compound	symmetry	system	method	remark	electronic density of states near the Fermi level (within about 0.4 eV) [states/eV per atom]
VMo3N4	P-3m1, no. 164	under -1% of biaxial strain in the (0001) plane	PBEsol	-	0.409
SrFe2As2	I4/mmm, no. 139	-	PW91	doubtful	0.752
SnGeSi	P-3m1	-	LDA	doubtful	0.069
HfTa3C4	Pm-3m, no. 221	substitutional B impurity at the C site (next to 2 Hf and 4 Ta), 1 in 16	PBE	doubtful	0.301
InGaScSb3	I4mm, no. 107	substitutional Hg impurity at the In site, 1 in 5	r2SCAN+rVV10	-	0.430
ZrHfCN	R3m, no. 160	substitutional W impurity at the Zr site, 25% W	LDA	-	0.277
Ga4AlN3P2	R3m	Si substituting for N (next to 1 Al and 3 Ga), 11.1% Si	PBE+D3	doubtful	0.122
α-NiS	-	-	LDA	-	0.690